According to PBE+U, hübnerite (manganese tungsten oxide) (remark: the highest of several in any direction) has a zone-centre longitudinal optic mode frequency of 858 cm⁻¹.
According to BLYP, zircon-type terbium(III) phosphate (remark: the highest of several in any direction) has a zone-centre longitudinal optic mode frequency of 1112 cm⁻¹.
According to HSE06 hybrid DFT, pyrochlore LHO [Fd3̄m] (remark: the highest of several) has a zone-centre longitudinal optic mode frequency of 656 cm⁻¹.
According to B3LYP, chalcopyrite zinc tin diphosphide (remark: the highest of several in any direction) has a zone-centre longitudinal optic mode frequency of 351 cm⁻¹.
At the HSE06+D3 level, titanium(III) nitride (remark: the same as its TO mode, since it is a metal in this method) shows a zone-centre longitudinal optic mode frequency of 588 cm⁻¹.
According to PBE+D3, CuBa₂TeO₆ [C2/m] (remark: the highest of several in any direction) has a zone-centre longitudinal optic mode frequency of 644 cm⁻¹.
At the r²SCAN+D3 level, orthorhombic YFO (remark: the highest of several in any direction; with HSE06's ε∞) shows a zone-centre longitudinal optic mode frequency of 696 cm⁻¹.
At the PBEsol+U, on the crystal relaxed again in that, with a U of 2.8 eV on Cr level, zincochromite (zinc chromite) (remark: the highest of several) shows a zone-centre longitudinal optic mode frequency of 686 cm⁻¹.
According to HSE06+D3, 3R-copper indium oxide (remark: the highest of several in any direction) has a zone-centre longitudinal optic mode frequency of 744 cm⁻¹.
At the PBE+D3 level, spinel zinc iron oxide [Fd3̄m] (remark: the highest of several) shows a zone-centre longitudinal optic mode frequency of 498 cm⁻¹.
At the r2SCAN meta-GGA level, anatase titanium(IV) oxide [I4₁/amd] (remark: the highest of several in any direction) shows a zone-centre longitudinal optic mode frequency of 860 cm⁻¹.
According to HSE06 hybrid DFT, magnesium aluminium oxide spinel (remark: the highest of several) has a zone-centre longitudinal optic mode frequency of 859 cm⁻¹.